Task: estimate the r²SCAN result for Al3Tl on amorphous HfSiO4 (remark: a learned potential made the glass).
Answer: workfunction of the detached gate metal 3.93 eV and W_sep (unrelaxed) 0.835 J/m2

Q: What does r²SCAN give for a film of Al0.5Be0.5O1.07N0.12 on GaN (remark: a learned potential made the glass)?
A: The density of the dielectric is 2.64 g/cm^3 and the electronic dielectric constant of the gate insulator is 2.74.

Q: What does r2SCAN+rVV10 give for NbN(10-10) (P-6m2)/FeB(210) (Pnma)?
A: The interface separation energy is 1.86 J/m2, the minimum atom–atom distance between film and substrate is 1.54 Å and the interfacial contact potential is 0.506 eV.

Q: What does r2SCAN+rVV10 give for F-43m BeTe(100) on I41/a BaWO4(001)?
A: The interface separation energy is 1.21 J/m2, the minimum atom–atom distance between film and substrate is 1.65 Å and the dipole potential step across the interface is 2.50 eV.